Computed values

Crystal & Space group & System & Theory & Remark & low-frequency dielectric constant & experiment \\
\hline
B$_{2}$NP & #38 & - & PBE+D3(BJ) & doubtful & 9.6 & - \\
ScInGaN$_{3}$ & #156 & - & PBEsol & - & 46.7 & - \\
2H-silicon carbide & #186 & +1.5% equibiaxial strain in (0001) & PBEsol & - & 10.7 & unstrained SiC (phase not stated): static permittivity 10 (labelled high frequency) \\
ordered K$_{1.25}$Na$_{0.75}$S & #215 & - & PBEsol & - & 7.5 & - \\
Rb3KF4 & Pm-3m & - & PBEsol & - & 7.7 & - \\
cuprite (cuprous oxide) & - & pressurized to 20 GPa & PBEsol & doubtful & 16.1 & Cu2O (Pn-3m) at ambient pressure: static permittivity 7.5 (at 100 Hz to 100 kHz) \\
Al$_{2}$ScInN$_{4}$ & #99 & - & PBEsol & doubtful & 347.3 & - \\
GaBP$_{2}$ & #156 & - & PBEsol & doubtful & 11.2 & - \\
CaCP$_{2}$ & #166 & - & PBEsol & doubtful & 17.7 & - \\
SnSi3O8 & Immm & - & PBEsol & - & 26.6 & - \\
ordered BaSe$_{0.25}$S$_{0.75}$ & #221 & - & PBEsol & - & 15.0 & - \\
Pb$_{2}$CdS$_{3}$ & #164 & - & PBEsol & doubtful & 77.6 & - \\
half-Heusler TaCoSn & F-43m & - & PBEsol & - & 31.0 & - \\
ordered ZnTe$_{0.25}$Se$_{0.75}$ & #215 & - & LDA & doubtful & 10.8 & - \\
TlScSe$_{2}$ & #140 & - & PBEsol & doubtful & 29.0 & - \\
CsCl-type potassium chloride & - & - & PBE & - & 9.6 & KCl (face-centered cubic, Fm-3m): static permittivity 4.68 (at 1 MHz) \\
Nowotny–Juza lithium zinc nitride & - & - & PBEsol & doubtful & 16.1 & - \\
ScInAlN$_{3}$ & #156 & - & LDA & - & 32.3 & - \\
calcium magnesium metasilicate (CaMgSi$_{2}$O$_{6}$) & #148 & - & PBEsol & - & 8.3 & CaMgSi2O6 (diopside, C2/c): static permittivity 10 \\
ZrPtGe & #216 & - & PBEsol & - & 20.7 & - \\
HfSiC$_{2}$ & #156 & - & PBEsol & - & 18.0 & - \\
ordered Sc$_{0.5}$Al$_{0.5}$N & #166 & - & PBEsol & - & 31.3 & - \\
YGaN$_{2}$ & #115 & - & PBEsol & - & 13.4 & - \\
Cd3PbF8 & Pm-3m & - & PBE & - & 12.7 & - \\
Li2AlGaTe4 & I-4 & - & PBEsol & - & 9.2 & - \\
NaN3 & R-3m & - & PBEsol & - & 5.0 & static permittivity 6.4 \\
ScGaAl$_{2}$N$_{4}$ & #99 & - & PBEsol & doubtful & 43.3 & - \\
ZnGeN2 & R-3m & - & PBEsol & doubtful & 57.1 & - \\
half-Heusler HfNiSi & - & - & PBEsol & doubtful & 24.2 & - \\
rock-salt calcium sulfide & #225 & pressurized to 2 GPa & LDA & - & 11.0 & CaS (Fm-3m) at ambient pressure: static permittivity 9.3 \\
CsK$_{2}$P & #225 & - & PBEsol & doubtful & 24.8 & - \\
MgZn2SeTe2 & I-4m2 & - & PBEsol & - & 10.2 & - \\